Relaxed structures from a DFT study of Al on Mg's site next to a vacancy of Mg in MgO (Fm-3m)

They can include metastable forms and reference structures, such as a clean host or a free molecule. Learned potentials proposed many of the starting structures, and made any amorphous part.

A periodic cell (AlMg78O80, charge +1, net moment 2 μB), relaxed in HSE06:
159
Lattice="4.2019 8.4039 -8.4039 8.4039 8.4039 4.2019 8.4039 -8.4039 4.2019" pbc="T T T"
Mg 4.205 6.309 -6.301
O 6.306 6.312 -6.311
Mg 6.323 8.404 -6.307
Mg 8.46 10.5 -6.266
O 10.507 12.625 -4.309
O 8.409 2.1 -4.218
Mg 10.484 2.103 -4.202
O 12.574 2.101 -4.193
O 2.112 4.199 -4.19
Mg 4.214 4.205 -4.201
O 6.298 4.214 -4.217
Mg 8.388 4.205 -4.205
O 10.492 4.197 -4.19
Mg 12.582 4.213 -4.199
O 4.198 6.31 -4.2
Mg 6.308 6.294 -4.197
O 8.402 6.304 -4.2
Mg 10.498 6.308 -4.209
O 6.312 8.407 -4.208
Mg 8.415 8.4 -4.2
O 10.506 8.412 -4.21
Mg 12.596 8.4 -4.2
O 8.403 10.51 -4.192
Mg 10.506 10.505 -4.171
O 12.608 10.511 -4.192
Mg 12.601 12.612 -4.193
O 6.299 2.107 -2.21
O 8.399 0.005 -2.092
Mg 10.486 0.001 -2.096
O 12.606 0.012 -2.101
O 2.12 2.101 -2.069
Mg 4.259 2.097 -2.143
Mg 8.339 2.097 -2.14
O 10.478 2.101 -2.069
Mg 12.603 2.101 -2.101
O 14.746 2.113 -2.134
Mg 6.3 4.146 -2.055
O 4.219 4.197 -2.077
O 8.38 4.195 -2.077
Mg 10.482 4.2 -2.097
O 12.602 4.191 -2.098
Mg 14.708 4.201 -2.104
O 6.301 6.3 -2.091
Mg 8.396 6.306 -2.102
O 10.499 6.296 -2.096
Mg 12.602 6.3 -2.101
O 14.719 6.282 -2.107
Mg 16.81 6.315 -2.097
Mg 6.309 8.404 -2.102
O 8.407 8.406 -2.098
Mg 10.506 8.401 -2.099
O 12.603 8.396 -2.104
Mg 14.704 8.4 -2.105
Mg 8.407 10.504 -2.095
O 10.505 10.518 -2.105
Mg 12.607 10.504 -2.101
O 14.705 10.505 -2.112
Mg 10.508 12.612 -2.08
O 12.594 12.614 -2.112
Mg 14.705 12.611 -2.106
Mg 6.301 0.052 -2.047
Mg 6.303 -2.135 0
O 8.418 -2.122 0.003
Mg 10.502 -2.104 0.006
O 6.303 -0.114 0.006
O 2.119 0.027 0
Mg 4.261 -0.044 -0.005
Mg 8.344 -0.044 -0.002
O 10.486 0.026 0.002
Mg 12.625 -0.012 -0.001
Mg 1.976 2.097 -0.006
O 4.205 2.105 0.002
O 8.399 2.104 0.005
Mg 10.629 2.096 -0.001
O 12.639 2.103 -0.007
Mg 14.728 2.098 0.003
Mg 4.254 4.244 -0.004
Mg 8.351 4.244 -0.003
O 10.468 4.171 0.013
Mg 12.625 4.212 -0.002
O 14.726 4.196 -0.021
Mg 16.815 4.208 0.01
Mg 6.302 6.338 0.001
O 8.409 6.318 0.008
Mg 10.5 6.309 0
O 12.599 6.291 -0.002
Mg 14.711 6.311 0.007
O 16.81 6.3 -0.003
Mg 18.904 6.306 0.004
Mg 8.412 8.409 0.002
O 10.509 8.408 0.007
Mg 12.616 8.4 -0.001
O 14.705 8.392 -0.016
Mg 16.791 8.402 0.002
O 18.901 8.399 -0.003
Mg 20.993 8.394 0.005
Mg 10.514 10.505 0.002
O 12.596 10.507 -0.017
Mg 14.704 10.504 -0.03
O 6.302 4.309 0.149
Mg 6.304 0.041 2.043
Mg 6.296 -4.204 2.105
O 8.411 -4.212 2.115
Mg 10.518 -4.205 2.108
Mg 4.212 -2.105 2.101
O 6.303 -2.118 2.111
Mg 8.394 -2.107 2.104
O 10.504 -2.101 2.105
Mg 12.612 -2.096 2.101
O 4.222 0.021 2.091
O 8.386 0.019 2.094
Mg 10.49 0.002 2.097
O 12.603 0.01 2.094
Mg 8.352 2.097 2.141
O 10.468 2.114 2.068
Mg 12.625 2.101 2.109
O 14.713 2.1 2.104
O 4.334 4.198 2.095
Al 6.304 4.158 2.055
O 8.274 4.2 2.096
Mg 10.509 4.201 2.097
O 12.604 4.191 2.089
Mg 14.715 4.2 2.099
O 16.826 4.2 2.095
O 6.304 6.204 2.118
Mg 8.401 6.316 2.105
O 10.493 6.29 2.099
Mg 12.617 6.299 2.098
O 14.707 6.283 2.091
Mg 16.797 6.303 2.101
O 18.909 6.3 2.098
O 8.396 8.404 2.11
Mg 10.518 8.406 2.104
O 12.607 8.406 2.108
O 6.304 2.25 2.202
O 10.54 -4.233 4.217
O 8.409 -2.109 4.204
Mg 10.507 -2.095 4.199
O 12.599 -2.085 4.206
O 10.497 0.004 4.194
Mg 12.598 0.005 4.198
O 14.707 0.001 4.215
Mg 10.495 2.1 4.204
O 12.596 2.1 4.192
Mg 14.708 2.103 4.203
O 16.817 2.1 4.21
O 10.486 4.198 4.18
Mg 12.602 4.197 4.199
O 14.71 4.19 4.2
Mg 16.816 4.198 4.209
O 8.406 6.309 4.2
Mg 10.509 6.302 4.201
O 12.592 6.282 4.198
O 12.614 -0.007 6.299
Mg 14.7 0.017 6.308
Mg 12.602 2.103 6.297
O 14.703 2.102 6.301
Mg 16.792 2.103 6.295
O 12.6 4.199 6.295

A periodic cell (AlMg78O80, net moment 1 μB), relaxed in HSE06:
159
Lattice="4.2019 8.4039 -8.4039 8.4039 8.4039 4.2019 8.4039 -8.4039 4.2019" pbc="T T T"
O 8.4 4.205 -6.301
Mg 4.212 6.311 -6.315
O 6.305 6.313 -6.311
Mg 8.394 6.3 -6.301
Mg 6.294 8.405 -6.282
O 8.411 8.409 -6.29
Mg 8.4 10.512 -6.294
O 8.39 2.098 -4.192
Mg 10.497 2.094 -4.212
O 2.102 4.197 -4.193
Mg 4.194 4.207 -4.206
O 6.297 4.198 -4.198
Mg 8.4 4.201 -4.202
O 10.515 4.185 -4.203
O 4.204 6.305 -4.202
Mg 6.304 6.303 -4.2
O 8.402 6.298 -4.203
Mg 10.503 6.296 -4.204
O 6.304 8.417 -4.207
Mg 8.404 8.403 -4.198
O 10.507 8.404 -4.212
O 8.394 10.51 -4.211
Mg 10.505 10.513 -4.205
O 10.506 12.611 -4.205
O 14.711 2.12 -2.204
Mg 6.426 -0.005 -2.104
O 8.428 0.002 -2.098
Mg 10.528 -0.002 -2.113
O 12.606 0.005 -2.098
Mg 4.15 2.143 -2.106
O 6.266 2.071 -2.088
Mg 8.423 2.113 -2.102
O 10.522 2.101 -2.119
Mg 12.613 2.096 -2.104
O 4.209 4.219 -2.096
Mg 6.3 4.213 -2.1
O 8.396 4.193 -2.101
Mg 10.509 4.211 -2.094
O 12.611 4.198 -2.107
Mg 14.704 4.203 -2.1
O 6.305 6.304 -2.099
Mg 8.414 6.312 -2.09
O 10.507 6.29 -2.12
Mg 12.593 6.3 -2.103
O 14.703 6.298 -2.106
Mg 16.807 6.3 -2.097
Mg 6.317 8.404 -2.086
O 8.398 8.406 -2.113
Mg 10.497 8.403 -2.123
O 12.621 8.403 -2.124
Mg 14.699 8.406 -2.103
O 16.792 8.404 -2.093
Mg 8.416 10.495 -2.088
O 10.505 10.518 -2.118
Mg 12.593 10.509 -2.107
O 14.697 10.501 -2.091
Mg 16.801 10.509 -2.099
Mg 10.51 12.597 -2.097
O 12.606 12.608 -2.101
Mg 14.701 12.614 -2.111
O 2.116 2.213 -1.952
Al 2.102 2.049 -0.054
O 10.523 8.409 -0.121
Mg 6.289 -2.102 -0.003
O 8.4 -2.093 -0.005
Mg 10.511 -2.103 -0.004
Mg 4.151 -0.004 0.039
O 6.267 0.013 -0.03
Mg 8.423 0 0.006
O 10.509 -0.001 -0.001
Mg 12.608 -0.001 0
O 4.079 2.1 -0.004
Mg 6.307 2.104 -0.003
O 8.401 2.092 -0.011
Mg 10.513 2.101 -0.006
O 12.623 2.098 -0.01
Mg 14.71 2.105 0.019
Mg 4.199 4.216 0.004
O 6.289 4.186 -0.006
Mg 8.415 4.213 0.008
O 10.508 4.182 -0.013
Mg 12.596 4.2 -0.003
O 14.707 4.197 -0.004
Mg 16.812 4.206 0.002
Mg 6.313 6.315 0.011
O 8.407 6.301 0.001
O 12.609 6.305 0.004
Mg 14.694 6.303 0.003
O 16.799 6.308 0.007
Mg 18.924 6.311 -0.013
Mg 12.546 8.4 -0.044
O 14.683 8.404 0.029
Mg 16.821 8.404 -0.007
O 18.906 8.417 0.011
O 12.589 10.501 0.021
Mg 14.689 10.504 0.002
O 2.117 0.15 0.107
Mg 10.506 6.362 0.06
Mg 8.467 8.4 0.068
Mg 10.504 10.441 0.052
Mg 6.309 -4.211 2.098
O 8.399 -4.194 2.104
Mg 10.495 -4.178 2.101
O 6.297 -2.097 2.094
Mg 8.396 -2.103 2.097
O 10.503 -2.102 2.11
Mg 12.613 -2.095 2.102
Mg 6.294 -0.001 2.104
O 8.395 -0.001 2.091
Mg 10.509 0.002 2.1
O 12.606 -0.001 2.097
O 6.286 2.098 2.08
Mg 8.401 2.104 2.097
O 10.506 2.091 2.095
Mg 12.613 2.096 2.106
O 14.716 2.1 2.108
O 4.198 4.199 2.099
Mg 6.312 4.216 2.1
O 8.393 4.188 2.096
Mg 10.498 4.178 2.099
O 12.624 4.178 2.101
Mg 14.706 4.194 2.108
O 16.803 4.205 2.104
O 10.524 6.18 2.105
O 6.283 6.291 2.1
Mg 12.549 6.257 2.097
O 14.688 6.328 2.103
Mg 16.827 6.289 2.101
O 18.915 6.3 2.098
Mg 8.468 6.371 2.095
O 8.27 8.407 2.103
O 12.61 8.407 2.102
Mg 10.505 6.353 4.136
Mg 8.455 8.4 4.129
O 8.541 -6.302 4.2
O 10.508 -4.299 4.219
Mg 8.406 -4.203 4.194
O 8.414 -2.11 4.195
Mg 10.502 -2.087 4.205
O 12.589 -2.107 4.204
Mg 8.403 0.002 4.197
O 10.504 0.001 4.197
Mg 12.606 0.002 4.201
O 14.687 0 4.193
O 8.4 2.1 4.192
Mg 10.501 2.101 4.205
O 12.603 2.098 4.208
Mg 14.715 2.09 4.216
O 16.826 2.101 4.219
Mg 8.413 4.212 4.19
O 10.506 4.186 4.212
Mg 12.595 4.196 4.204
O 14.704 4.205 4.202
Mg 16.813 4.193 4.213
O 8.424 6.318 4.198
O 12.592 6.323 4.196
Mg 14.693 -0.003 6.298
Mg 16.856 2.031 6.298
O 14.698 2.114 6.318

A periodic cell (AlMg78O80, charge -1), relaxed in HSE06:
159
Lattice="4.2019 8.4039 -8.4039 8.4039 8.4039 4.2019 8.4039 -8.4039 4.2019" pbc="T T T"
Mg 4.208 6.31 -6.313
O 6.3 6.313 -6.311
Mg 6.301 8.406 -6.291
O 8.407 8.409 -6.297
O 8.398 2.105 -4.2
Mg 10.493 2.095 -4.211
O 2.101 4.195 -4.193
Mg 4.194 4.193 -4.194
O 6.298 4.202 -4.205
Mg 8.399 4.203 -4.203
O 10.515 4.186 -4.204
O 4.201 6.304 -4.201
Mg 6.303 6.3 -4.203
O 8.401 6.3 -4.207
Mg 10.503 6.298 -4.205
O 6.299 8.416 -4.209
Mg 8.404 8.403 -4.204
O 10.506 8.404 -4.214
O 8.392 10.508 -4.215
Mg 10.505 10.51 -4.207
O 10.506 12.609 -4.205
O 14.705 2.121 -2.199
Mg 6.32 -0.004 -2.104
O 8.411 0.002 -2.098
Mg 10.515 -0.002 -2.111
O 12.598 0.005 -2.094
Mg 4.154 2.033 -2.105
O 6.308 2.116 -2.088
Mg 8.406 2.107 -2.102
O 10.518 2.101 -2.118
Mg 12.61 2.097 -2.102
O 4.207 4.211 -2.096
Mg 6.296 4.198 -2.101
O 8.404 4.203 -2.102
Mg 10.508 4.213 -2.093
O 12.608 4.199 -2.105
Mg 14.703 4.202 -2.1
O 6.303 6.303 -2.102
Mg 8.414 6.312 -2.092
O 10.506 6.29 -2.123
Mg 12.593 6.312 -2.09
O 14.705 6.292 -2.109
Mg 16.806 6.298 -2.098
Mg 6.315 8.404 -2.089
O 8.391 8.405 -2.121
Mg 10.505 8.403 -2.116
O 12.619 8.403 -2.12
Mg 14.695 8.406 -2.089
O 16.8 8.403 -2.103
Mg 8.415 10.495 -2.089
O 10.503 10.517 -2.121
Mg 12.593 10.496 -2.094
O 14.7 10.506 -2.095
Mg 16.8 10.511 -2.101
Mg 10.508 12.594 -2.095
O 12.604 12.607 -2.1
Mg 14.701 12.614 -2.112
O 2.1 2.217 -1.951
Mg 4.153 -0.004 -0.07
Al 2.1 2.04 -0.062
O 10.504 8.408 -0.133
Mg 6.293 -2.094 -0.011
O 8.408 -2.1 0.002
Mg 10.507 -2.105 -0.004
O 6.31 0.013 0.014
Mg 8.406 -0.001 0
O 10.506 -0.001 0.001
Mg 12.605 -0.001 -0.002
O 4.073 2.103 0
Mg 6.315 2.096 -0.01
O 8.41 2.098 -0.004
Mg 10.509 2.102 -0.006
O 12.62 2.099 -0.009
Mg 14.708 2.107 0.015
Mg 4.199 4.202 -0.007
O 6.29 4.189 -0.002
Mg 8.415 4.212 0.008
O 10.507 4.182 -0.015
Mg 12.595 4.213 0.01
O 14.708 4.193 -0.009
Mg 16.81 4.204 0.001
Mg 6.311 6.311 0.009
O 8.401 6.3 -0.001
O 12.608 6.301 -0.001
Mg 14.697 6.311 0.011
O 16.808 6.3 0
Mg 18.918 6.31 -0.011
O 14.722 8.404 -0.012
Mg 16.805 8.403 0
O 18.901 8.416 0.013
O 12.589 10.505 0.015
Mg 14.693 10.496 0.008
O 2.099 0.151 0.114
Mg 10.504 6.37 0.067
Mg 8.468 8.399 0.066
Mg 12.54 8.4 0.066
Mg 10.504 10.431 0.059
O 4.199 -4.196 2.1
Mg 6.307 -4.208 2.096
O 8.397 -4.193 2.106
Mg 10.504 -4.188 2.102
Mg 4.192 -2.092 2.089
O 6.299 -2.102 2.098
Mg 8.397 -2.103 2.097
O 10.505 -2.104 2.112
Mg 12.612 -2.102 2.101
Mg 6.29 -0.001 2.091
O 8.405 -0.001 2.101
Mg 10.506 0.002 2.101
O 12.604 -0.001 2.096
Mg 4.196 2.096 2.098
O 6.287 2.101 2.084
Mg 8.401 2.102 2.098
O 10.508 2.091 2.098
Mg 12.612 2.102 2.106
O 14.714 2.101 2.106
O 4.198 4.196 2.097
Mg 6.31 4.212 2.098
O 8.388 4.184 2.098
Mg 10.505 4.187 2.099
O 12.621 4.184 2.101
Mg 14.701 4.209 2.107
O 16.81 4.195 2.104
O 10.504 6.17 2.105
O 6.283 6.289 2.099
O 14.726 6.288 2.103
Mg 16.811 6.296 2.1
O 18.911 6.299 2.099
Mg 8.467 6.368 2.096
Mg 12.541 6.368 2.097
O 8.261 8.407 2.104
O 12.746 8.407 2.104
Mg 10.504 6.36 4.127
Mg 8.45 8.4 4.132
O 8.531 -6.301 4.203
O 10.504 -4.297 4.221
Mg 8.406 -4.202 4.196
O 8.415 -2.11 4.197
Mg 10.502 -2.09 4.208
O 12.59 -2.11 4.201
Mg 8.404 0.002 4.201
O 10.507 0 4.199
Mg 12.605 0.002 4.201
O 14.686 0 4.189
O 8.401 2.099 4.194
Mg 10.501 2.103 4.207
O 12.604 2.099 4.206
Mg 14.714 2.093 4.214
O 16.821 2.1 4.218
Mg 8.413 4.21 4.191
O 10.503 4.186 4.214
Mg 12.595 4.21 4.192
O 14.706 4.202 4.205
Mg 16.813 4.193 4.212
O 8.417 6.317 4.201
O 12.591 6.318 4.201
Mg 14.688 -0.004 6.298
Mg 16.854 2.033 6.299
O 14.698 2.115 6.316

A periodic cell (AlMg78O80, charge +1, net moment 2 μB), relaxed in DD-r2SCAN (33.3% exact exchange):
159
Lattice="4.1658 8.3316 -8.3316 8.3316 8.3316 4.1658 8.3316 -8.3316 4.1658" pbc="T T T"
O 6.25 6.258 -6.256
Mg 6.268 8.333 -6.253
Mg 4.168 6.256 -6.247
Mg 8.385 10.409 -6.2
O 10.415 12.516 -4.27
O 8.337 2.082 -4.184
Mg 10.394 2.085 -4.165
O 12.463 2.083 -4.157
O 2.093 4.163 -4.154
Mg 4.177 4.17 -4.166
O 6.243 4.178 -4.181
Mg 8.315 4.17 -4.169
O 10.401 4.162 -4.154
Mg 12.474 4.178 -4.162
Mg 6.252 6.241 -4.16
O 4.161 6.256 -4.164
O 8.329 6.251 -4.164
Mg 10.408 6.255 -4.173
O 6.257 8.335 -4.172
Mg 8.342 8.327 -4.163
O 10.414 8.34 -4.173
Mg 12.487 8.327 -4.163
O 8.33 10.42 -4.153
O 12.498 10.421 -4.154
Mg 12.493 12.505 -4.155
Mg 10.414 10.414 -4.134
O 6.245 2.089 -2.192
O 8.326 0.006 -2.074
Mg 10.395 0.002 -2.077
O 12.497 0.013 -2.082
Mg 4.225 2.079 -2.135
Mg 8.264 2.08 -2.132
Mg 12.494 2.083 -2.083
O 14.621 2.095 -2.117
O 4.181 4.161 -2.059
O 8.309 4.16 -2.059
Mg 10.391 4.164 -2.078
O 12.493 4.155 -2.08
Mg 14.583 4.165 -2.086
O 6.246 6.246 -2.072
O 10.408 6.242 -2.078
Mg 12.493 6.245 -2.083
O 14.591 6.228 -2.089
Mg 8.323 6.253 -2.085
Mg 16.664 6.262 -2.078
Mg 6.254 8.333 -2.084
O 8.334 8.334 -2.079
Mg 10.415 8.329 -2.08
O 12.494 8.324 -2.086
Mg 14.576 8.328 -2.086
Mg 8.333 10.414 -2.076
O 10.414 10.428 -2.086
Mg 12.498 10.413 -2.083
O 14.578 10.415 -2.094
Mg 10.417 12.504 -2.064
O 12.485 12.506 -2.094
Mg 14.578 12.503 -2.087
Mg 6.246 0.053 -2.028
O 2.104 2.083 -2.049
O 10.385 2.084 -2.049
Mg 6.246 4.109 -2.035
Mg 6.248 -2.116 0
O 8.345 -2.106 0.003
Mg 10.412 -2.085 0.005
Mg 4.227 -0.054 -0.004
O 6.248 -0.114 0.006
Mg 8.269 -0.054 -0.002
O 2.103 0.03 0
O 10.392 0.029 0.002
Mg 12.515 -0.012 -0.001
Mg 1.95 2.08 -0.005
O 4.187 2.088 0.005
O 8.308 2.089 0.007
Mg 10.545 2.079 -0.001
O 12.531 2.085 -0.007
Mg 14.599 2.081 0.003
O 10.375 4.134 0.012
Mg 4.215 4.219 -0.005
Mg 8.279 4.219 -0.004
Mg 12.515 4.177 -0.002
O 14.599 4.16 -0.02
Mg 16.669 4.173 0.012
O 12.49 6.238 -0.002
O 16.666 6.246 -0.003
Mg 6.247 6.285 0
O 8.336 6.266 0.009
Mg 10.411 6.255 0
Mg 14.583 6.258 0.008
Mg 18.741 6.253 0.005
Mg 8.339 8.338 0.002
O 10.418 8.336 0.007
Mg 12.507 8.327 -0.002
O 14.578 8.32 -0.016
Mg 16.646 8.329 0.001
O 18.738 8.327 -0.002
Mg 20.813 8.322 0.005
Mg 10.423 10.415 0.003
O 12.486 10.417 -0.019
Mg 14.578 10.414 -0.03
O 6.247 4.271 0.144
Mg 6.249 0.043 2.024
O 10.375 2.096 2.049
Al 6.249 4.122 2.037
Mg 6.241 -4.168 2.087
O 8.338 -4.175 2.097
Mg 10.427 -4.169 2.09
Mg 4.175 -2.087 2.084
O 6.249 -2.099 2.094
Mg 8.321 -2.089 2.086
O 10.413 -2.082 2.087
Mg 12.502 -2.076 2.081
O 4.184 0.021 2.074
O 8.314 0.02 2.076
Mg 10.399 0.003 2.078
O 12.493 0.011 2.076
Mg 8.28 2.078 2.134
Mg 12.514 2.083 2.092
O 14.585 2.083 2.086
O 4.293 4.162 2.077
O 8.204 4.164 2.077
Mg 10.415 4.165 2.079
O 12.494 4.155 2.071
Mg 14.587 4.164 2.081
O 16.68 4.164 2.077
O 6.249 6.152 2.099
O 10.402 6.237 2.082
Mg 12.507 6.244 2.08
O 14.58 6.229 2.072
Mg 16.651 6.249 2.083
O 18.745 6.247 2.08
Mg 8.329 6.264 2.088
O 8.324 8.332 2.093
Mg 10.428 8.335 2.087
O 12.498 8.334 2.09
O 6.249 2.228 2.183
O 10.395 4.162 4.145
O 10.45 -4.197 4.181
O 8.336 -2.09 4.168
Mg 10.415 -2.077 4.163
O 12.49 -2.065 4.17
O 10.406 0.005 4.158
Mg 12.488 0.006 4.162
O 14.58 0.002 4.178
Mg 10.405 2.082 4.167
O 12.487 2.083 4.157
Mg 14.58 2.085 4.167
O 16.672 2.083 4.173
Mg 12.492 4.161 4.163
O 14.583 4.154 4.164
Mg 16.67 4.162 4.173
Mg 10.417 6.249 4.165
O 12.482 6.226 4.162
O 8.333 6.255 4.164
O 12.505 -0.007 6.245
Mg 12.493 2.085 6.243
O 14.577 2.083 6.247
Mg 16.648 2.085 6.24
O 12.491 4.164 6.242
Mg 14.574 0.015 6.254

A periodic cell (AlMg78O80, net moment 1 μB), relaxed in DD-r2SCAN (33.3% exact exchange):
159
Lattice="4.1658 8.3316 -8.3316 8.3316 8.3316 4.1658 8.3316 -8.3316 4.1658" pbc="T T T"
Mg 4.174 6.256 -6.26
O 6.25 6.258 -6.255
O 8.327 4.168 -6.246
Mg 8.321 6.244 -6.245
Mg 6.238 8.331 -6.226
O 8.337 8.337 -6.233
Mg 8.327 10.422 -6.237
O 8.317 2.079 -4.155
Mg 10.409 2.075 -4.175
O 10.423 4.149 -4.166
O 2.083 4.161 -4.156
Mg 4.157 4.171 -4.17
O 6.241 4.161 -4.161
Mg 8.327 4.164 -4.165
Mg 6.249 6.248 -4.164
O 8.329 6.243 -4.167
Mg 10.411 6.242 -4.167
O 4.167 6.251 -4.166
O 6.248 8.344 -4.17
Mg 8.33 8.33 -4.16
O 10.415 8.331 -4.176
O 8.32 10.42 -4.174
Mg 10.413 10.421 -4.168
O 10.414 12.502 -4.168
O 14.583 2.1 -2.183
Mg 6.38 -0.005 -2.086
O 8.358 0.001 -2.079
Mg 10.437 -0.003 -2.094
O 12.497 0.005 -2.08
Mg 4.116 2.138 -2.087
O 6.209 2.051 -2.07
Mg 8.349 2.095 -2.083
O 10.43 2.083 -2.1
Mg 12.502 2.077 -2.085
O 4.172 4.184 -2.077
Mg 6.247 4.176 -2.081
O 8.323 4.157 -2.083
Mg 10.417 4.175 -2.076
O 12.502 4.161 -2.088
Mg 14.576 4.167 -2.08
O 16.658 4.163 -2.084
O 6.25 6.249 -2.081
O 10.416 6.235 -2.101
Mg 12.483 6.244 -2.085
O 14.575 6.243 -2.087
Mg 16.662 6.246 -2.078
Mg 8.34 6.257 -2.071
Mg 6.261 8.332 -2.068
O 8.323 8.333 -2.095
Mg 10.404 8.331 -2.104
O 12.511 8.33 -2.107
Mg 14.573 8.333 -2.084
O 16.647 8.331 -2.075
Mg 8.342 10.405 -2.069
O 10.413 10.426 -2.099
Mg 12.483 10.419 -2.089
O 14.57 10.41 -2.073
Mg 16.656 10.418 -2.08
Mg 10.418 12.487 -2.078
O 12.497 12.499 -2.083
Mg 14.574 12.505 -2.093
O 2.098 2.192 -1.937
Al 2.082 2.03 -0.054
O 10.432 8.336 -0.12
Mg 12.436 8.327 -0.055
Mg 6.234 -2.085 -0.003
O 8.326 -2.076 -0.004
Mg 10.419 -2.085 -0.004
O 6.211 0.012 -0.031
Mg 8.349 0 0.008
O 10.417 -0.001 0
Mg 12.498 -0.001 0.001
O 4.046 2.081 -0.004
Mg 6.249 2.085 -0.002
O 8.327 2.074 -0.01
Mg 10.421 2.082 -0.005
O 12.512 2.08 -0.01
Mg 14.582 2.086 0.018
O 10.417 4.146 -0.013
Mg 4.163 4.181 0.006
O 6.234 4.15 -0.006
Mg 8.341 4.176 0.009
Mg 12.486 4.163 -0.003
O 14.579 4.161 -0.003
Mg 16.666 4.17 0.003
O 8.333 6.245 0
Mg 14.566 6.249 0.004
Mg 6.258 6.26 0.011
O 12.499 6.252 0.005
O 16.654 6.254 0.007
Mg 18.76 6.256 -0.012
O 14.553 8.331 0.032
Mg 16.676 8.331 -0.008
O 18.743 8.343 0.011
O 12.481 10.41 0.021
Mg 14.562 10.413 0.002
Mg 4.116 -0.005 0.052
O 2.1 0.146 0.106
Mg 10.413 6.308 0.06
Mg 8.395 8.327 0.066
Mg 10.412 10.349 0.055
Mg 6.253 -4.175 2.08
O 8.326 -4.159 2.087
Mg 10.403 -4.141 2.082
O 6.242 -2.08 2.077
Mg 8.323 -2.085 2.079
O 10.411 -2.084 2.092
Mg 12.503 -2.076 2.084
Mg 6.241 -0.001 2.087
O 8.322 -0.001 2.074
Mg 10.417 0.001 2.083
O 12.496 -0.001 2.08
O 6.231 2.079 2.064
Mg 8.327 2.085 2.08
O 10.414 2.072 2.078
Mg 12.503 2.077 2.089
O 14.587 2.082 2.09
Mg 10.404 4.142 2.082
O 12.514 4.14 2.083
Mg 6.257 4.179 2.083
O 8.319 4.151 2.079
Mg 14.579 4.158 2.09
O 16.657 4.169 2.087
O 10.433 6.126 2.087
O 6.228 6.237 2.083
Mg 12.438 6.191 2.079
Mg 16.681 6.234 2.083
O 18.751 6.245 2.081
Mg 8.396 6.314 2.078
O 14.557 6.276 2.086
O 8.2 8.335 2.085
O 12.482 8.337 2.088
Mg 10.413 6.301 4.099
Mg 8.381 8.326 4.095
O 8.464 -6.248 4.165
O 10.416 -4.262 4.182
Mg 8.332 -4.167 4.159
O 8.34 -2.093 4.16
Mg 10.411 -2.071 4.17
O 12.48 -2.089 4.168
Mg 8.33 0.002 4.161
O 10.413 0 4.162
Mg 12.497 0.002 4.165
O 14.561 -0.001 4.158
O 8.327 2.081 4.157
Mg 10.41 2.083 4.169
O 12.494 2.079 4.172
Mg 14.588 2.071 4.179
O 16.678 2.083 4.182
Mg 8.34 4.176 4.154
O 10.415 4.15 4.176
Mg 12.485 4.159 4.169
O 14.576 4.169 4.166
Mg 16.667 4.156 4.176
O 8.349 6.263 4.163
O 12.484 6.269 4.16
Mg 14.566 -0.004 6.244
Mg 16.709 2.014 6.243
O 14.571 2.095 6.264
